First-principles data

| formula | space group | case | method | result |
|---|---|---|---|---|
| Y₂Si(PO₄)₂(P₂O₇) | No. 18 | p-type conduction | r2SCAN+SOC | peak τ-scaled power factor σS²/τ at 300 K 6.8 ×10¹⁰ W/(m K² s); peak τ-scaled power factor σS²/τ at 600 K 11 ×10¹⁰ W/(m K² s); peak τ-scaled power factor σS²/τ at 900 K 12 ×10¹⁰ W/(m K² s) |
| Al₂SiSe | No. 122 | - | HSE06+SOC | a-axis electrical conductivity per relaxation time σ/τ of the undoped material at 900 K 0.00024 ×10¹⁸ per Ω m s; relaxation-time-normalized electrical conductivity of the undoped crystal parallel to the c axis at 900 K 0.00022 ×10¹⁸ per Ω m s |